[HSE06 on r²SCAN geometries] amorphous oxide of Ga and Zn in the atomic ratio 1:2, O atom (bonded to 2 Ga and 2 Zn; 3.70 Å from the defect) at an O vacancy (charge +2; the missing O was bonded to 1 Ga and 3 Zn; nearest metals Ga at 1.8 Å, Zn at 2.2 Å, Zn at 2.3 Å, Zn at 2.3 Å and Zn at 3.1 Å) (remark: such values missed their lab check; a learned potential made the glass): quadrupole coupling C_Q of ¹⁷O = 1.54 MHz
[DFT (r2SCAN)] amorphous Ga-Zn oxide (Ga:Zn = 1:5), O atom (bonded to 1 Ga and 2 Zn; 3.88 Å from the defect) at interstitial H (charge +1; as a hydroxyl; nearest metals Zn at 2.3 Å, Zn at 2.3 Å, Zn at 2.5 Å, Zn at 2.6 Å and Zn at 2.6 Å) (remark: such values missed their lab check; a learned potential made the glass): quadrupole coupling C_Q of ¹⁷O = 3.77 MHz, field-gradient asymmetry η = 0.82
[HSE06 on r²SCAN geometries] amorphous oxide of In and Ga in the atomic ratio 1:1, O atom (bonded to 2 In and 1 Ga at 1.86 to 2.20 Å), pristine, quenched model 7 (remark: such values missed their lab check; a learned potential made the glass): quadrupole coupling C_Q of ¹⁷O = 5.67 MHz
[HSE06 on r²SCAN geometries] amorphous 2:3:1 indium-gallium-zinc oxide, O atom (bonded to 2 In and 1 Ga; 2.40 Å from the defect) at an O vacancy holding two H (charge 0; as two H on metals; the missing O was bonded to 2 In and 2 Ga; nearest metals Ga at 2.2 Å, In at 2.3 Å, In at 2.4 Å, Ga at 2.5 Å and In at 3.4 Å) (remark: such values missed their lab check; a learned potential made the glass): quadrupole coupling C_Q of ¹⁷O = 6.03 MHz
[HSE06 on r²SCAN geometries] amorphous oxide of In and Ga in the atomic ratio 1:5, O atom (bonded to 1 In and 2 Ga; 3.20 Å from the defect) at interstitial H (charge +1; as a hydroxyl; nearest metals Ga at 2.4 Å, Ga at 2.5 Å, Ga at 2.6 Å, In at 2.8 Å and Ga at 2.8 Å) (remark: such values missed their lab check; a learned potential made the glass): quadrupole coupling C_Q of ¹⁷O = 5.41 MHz
[HSE06 on r²SCAN geometries] amorphous oxide of In and Ga in the atomic ratio 2:1, O atom (bonded to 3 In; 3.32 Å from the defect) at an O vacancy (charge 0; the missing O was bonded to 1 In and 2 Ga; nearest metals In at 1.5 Å, Ga at 1.9 Å, In at 3.2 Å, Ga at 3.2 Å and Ga at 3.4 Å) (remark: such values missed their lab check; a learned potential made the glass; includes a lasting rearrangement of the glass): quadrupole coupling C_Q of ¹⁷O = 5.55 MHz
[DFT (r2SCAN)] amorphous oxide of In and Zn in the atomic ratio 2:1, O atom (bonded to 3 In and 1 Zn at 1.95 to 2.33 Å), pristine, quenched model 6 (remark: such values missed their lab check; a learned potential made the glass): quadrupole coupling C_Q of ¹⁷O = 1.37 MHz, field-gradient asymmetry η = 0.10
[LAK on r²SCAN geometries] amorphous 3:1:1 indium-gallium-zinc oxide, O atom (neighbours In at 2.08 Å (which has 5 O), In at 2.20 Å (6 O), In at 2.22 Å (5 O), In at 2.34 Å (5 O); 2.47 Å from the defect) at an O vacancy (charge +2; the missing O was bonded to 3 In and 1 Zn; nearest metals In at 2.2 Å, In at 2.4 Å, Zn at 2.7 Å, In at 2.7 Å and Zn at 2.9 Å) (remark: such values missed their lab check; a learned potential made the glass): quadrupole coupling C_Q of ¹⁷O = -2.22 MHz, field-gradient asymmetry η = 0.39
[LAK on r²SCAN geometries] amorphous oxide of Ga and Zn in the atomic ratio 5:1, O atom (bonded to 3 Ga; 3.38 Å from the defect) at interstitial H (charge -1; as a hydroxyl; nearest metals Zn at 2.5 Å, Ga at 2.5 Å, Zn at 2.6 Å, Ga at 2.8 Å and Ga at 3.0 Å) (remark: such values missed their lab check; a learned potential made the glass; metals trap two of the electrons): quadrupole coupling C_Q of ¹⁷O = 5.61 MHz
[HSE06 on r²SCAN geometries] amorphous form of Ga2O3, O atom (bonded to 3 Ga; 1.64 Å from the defect) at an O vacancy (charge +2; the missing O was bonded to 3 Ga; nearest metals Ga at 1.6 Å, Ga at 2.1 Å, Ga at 2.2 Å, Ga at 3.1 Å and Ga at 3.3 Å) (remark: such values missed their lab check; a learned potential made the glass; includes a lasting rearrangement of the glass): quadrupole coupling C_Q of ¹⁷O = 4.38 MHz
[DFT (r2SCAN)] amorphous Ga-Zn oxide (Ga:Zn = 1:1), O atom (bonded to 1 Ga and 3 Zn; 3.86 Å from the defect) at an O vacancy holding two H (charge +2; as one H on metal and a hydroxyl; the missing O was bonded to 2 Ga and 1 Zn; nearest metals Ga at 1.8 Å, Zn at 2.2 Å, Ga at 2.9 Å, Zn at 3.1 Å and Ga at 3.2 Å) (remark: such values missed their lab check; a learned potential made the glass): quadrupole coupling C_Q of ¹⁷O = -2.59 MHz, field-gradient asymmetry η = 0.15
[DFT (r2SCAN)] amorphous 3:2:1 indium-gallium-zinc oxide, O atom (bonded to 1 In, 1 Ga and 2 Zn; 3.60 Å from the defect) at an O vacancy holding one H (charge +1; as H on metal; the missing O was bonded to 1 In, 2 Ga and 1 Zn; nearest metals Ga at 1.9 Å, In at 2.4 Å, Zn at 2.5 Å, Ga at 2.6 Å and Ga at 3.5 Å) (remark: such values missed their lab check; a learned potential made the glass): quadrupole coupling C_Q of ¹⁷O = 1.98 MHz, field-gradient asymmetry η = 0.81
[DFT (r2SCAN)] amorphous Ga-Zn oxide (Ga:Zn = 2:1), O atom (bonded to 3 Ga at 1.87 to 1.92 Å), defect-free, quenched sample 6 (remark: such values missed their lab check; a learned potential made the glass): quadrupole coupling C_Q of ¹⁷O = 6.67 MHz, field-gradient asymmetry η = 0.09
[HSE06 on r²SCAN geometries] amorphous oxide of In and Zn in the atomic ratio 5:1, O atom (bonded to 3 In and 1 Zn at 2.03 to 2.32 Å), pristine, quenched model 4 (remark: such values missed their lab check; a learned potential made the glass): quadrupole coupling C_Q of ¹⁷O = 4.74 MHz
[DFT (r2SCAN)] amorphous oxide of In and Ga in the atomic ratio 1:2, O atom (bonded to 2 In and 2 Ga at 1.85 to 2.34 Å), pristine, quenched model 6 (remark: such values missed their lab check; a learned potential made the glass): quadrupole coupling C_Q of ¹⁷O = 2.99 MHz, field-gradient asymmetry η = 0.40
[HSE06 on r²SCAN geometries] amorphous oxide of In and Zn in the atomic ratio 1:3, O atom (bonded to 1 In and 2 Zn; to 2 In and 1 Zn without the defect; 3.67 Å from the defect) at interstitial H (charge -1; as a hydroxyl; nearest metals In at 2.5 Å, Zn at 2.5 Å, Zn at 2.6 Å, Zn at 2.6 Å and Zn at 2.7 Å) (remark: such values missed their lab check; a learned potential made the glass; it may ionize in a larger cell; metals trap two of the electrons, and in HSE06 such forms are almost never as stable as charge +1; includes a lasting rearrangement of the glass): quadrupole coupling C_Q of ¹⁷O = -5.20 MHz
[LAK on r²SCAN geometries] amorphous In-Ga-Zn oxide (In:Ga:Zn = 1:4:1), O atom (bonded to 2 In and 2 Ga; 3.69 Å from the defect) at interstitial H (charge -1; as a hydroxyl; nearest metals Ga at 2.2 Å, Ga at 2.7 Å, Ga at 2.7 Å, Ga at 2.8 Å and In at 3.0 Å) (remark: such values missed their lab check; a learned potential made the glass; metals trap two of the electrons, and in HSE06 such forms are almost never as stable as charge +1; includes a lasting rearrangement of the glass): quadrupole coupling C_Q of ¹⁷O = 4.07 MHz
[LAK on r²SCAN geometries] amorphous In-Ga oxide (In:Ga = 3:1), O atom (bonded to 1 In and 2 Ga; 2.88 Å from the defect) at an O vacancy holding one H (charge +1; as H on metal; the missing O was bonded to 3 In and 1 Ga; nearest metals Ga at 1.8 Å, In at 2.2 Å, In at 2.3 Å, In at 2.8 Å and Ga at 3.4 Å) (remark: such values missed their lab check; a learned potential made the glass): quadrupole coupling C_Q of ¹⁷O = 4.63 MHz
[HSE06 on r²SCAN geometries] amorphous In-Ga-Zn oxide (In:Ga:Zn = 1:1:2), O atom (bonded to 1 Ga and 2 Zn; 3.22 Å from the defect) at an O vacancy (charge +2; the missing O was bonded to 1 Ga and 3 Zn; nearest metals Zn at 2.1 Å, Zn at 2.3 Å, Ga at 2.9 Å, Zn at 2.9 Å and Zn at 3.4 Å) (remark: such values missed their lab check; a learned potential made the glass): quadrupole coupling C_Q of ¹⁷O = 5.04 MHz
[LAK on r²SCAN geometries] amorphous 2:1:1 indium-gallium-zinc oxide, O atom (bonded to 4 In; 3.23 Å from the defect) at an O vacancy holding one H (charge +1; as H on metal; the missing O was bonded to 1 In, 2 Ga and 1 Zn; nearest metals Ga at 1.8 Å, Zn at 1.8 Å, In at 2.2 Å, Ga at 2.9 Å and In at 3.7 Å) (remark: such values missed their lab check; a learned potential made the glass): quadrupole coupling C_Q of ¹⁷O = 1.82 MHz
[LAK on r²SCAN geometries] amorphous 4:1:1 indium-gallium-zinc oxide, O atom (bonded to 2 In and 2 Zn; 2.97 Å from the defect) at an O vacancy (charge 0; the missing O was bonded to 3 In and 2 Zn; nearest metals In at 1.5 Å, In at 2.3 Å, In at 2.4 Å, Zn at 2.4 Å and Zn at 2.5 Å) (remark: such values missed their lab check; a learned potential made the glass): quadrupole coupling C_Q of ¹⁷O = -1.37 MHz
[DFT (r2SCAN)] amorphous form of In2O3, O atom (bonded to 4 In; 2.58 Å from the defect) at interstitial H (charge -1; as a hydroxyl; nearest metals In at 2.5 Å, In at 2.7 Å, In at 2.9 Å, In at 2.9 Å and In at 3.1 Å) (remark: such values missed their lab check; a learned potential made the glass; the structure isn't a minimum in HSE06; it may ionize in a larger cell; metals trap two of the electrons, and in HSE06 such forms are almost never as stable as charge +1): quadrupole coupling C_Q of ¹⁷O = 4.02 MHz, field-gradient asymmetry η = 0.67
[DFT (r2SCAN)] amorphous 1:3:6 indium-gallium-zinc oxide, O atom (bonded to 3 Ga at 1.86 to 2.00 Å), pristine, quenched model 5 (remark: such values missed their lab check; a learned potential made the glass): quadrupole coupling C_Q of ¹⁷O = 3.71 MHz, field-gradient asymmetry η = 0.83
[LAK on r²SCAN geometries] amorphous 1:2:1 indium-gallium-zinc oxide, O atom (bonded to 2 Ga and 1 Zn; 2.89 Å from the defect) at an O vacancy (charge 0; the missing O was bonded to 1 In and 2 Ga; nearest metals Ga at 1.4 Å, Ga at 1.5 Å, In at 3.3 Å, In at 3.4 Å and Ga at 3.5 Å) (remark: such values missed their lab check; a learned potential made the glass; includes a lasting rearrangement of the glass): quadrupole coupling C_Q of ¹⁷O = 5.13 MHz
[DFT (r2SCAN)] amorphous oxide of In and Zn in the atomic ratio 1:2, O atom (bonded to 2 In and 2 Zn; 3.46 Å from the defect) at an O vacancy (charge +2; the missing O was bonded to 5 Zn; nearest metals Zn at 2.0 Å, Zn at 2.1 Å, Zn at 2.1 Å, Zn at 2.5 Å and Zn at 2.5 Å) (remark: such values missed their lab check; a learned potential made the glass; includes a lasting rearrangement of the glass; the sign means little, as η is near 1): quadrupole coupling C_Q of ¹⁷O = -1.98 MHz, field-gradient asymmetry η = 0.95